* amorphous SiO₂ with 4.1 OH/nm², reaction O-H* + MoCl5 → O-MoCl4* + HCl at a full inhibitor layer of dichlorodimethylsilane (bound by SiMe2Cl2 + H* → SiC2H6Cl* + HCl; 2.8 per nm²), less one molecule per cell,, supercell area of 1.45 nm²: HSE06-D3(BJ)//r²SCAN+rVV10 (remark: not checked against measurements; one patch of a glass that a learned potential made; the slab has a lower form) transition-state energy (relative to the separated reactants) 0.16 eV, activation barrier (from the adsorbed state) 1.01 eV, shift of the transition-state energy by the inhibitor (inhibited less uninhibited surface, each at its best site) 0.67 eV, reaction energy (from the separated reactants to the adsorbed products) -0.52 eV, reaction energy (from the separated reactants to the separated products) -0.31 eV
* pristine Ru(0001), reaction SiH2(NEt2)2 → C8H21N2Si* + H* (by C-H scission; SiH2(NEt2)2 = bis(diethylamino)silane), supercell area of 1.57 nm²: r²SCAN+rVV10 (remark: this method missed its lab check on barriers; a lower path may exist; other bonds change too) transition-state energy (relative to the separated reactants) -3.67 eV, largest barrier from a minimum on the path itself 0.64 eV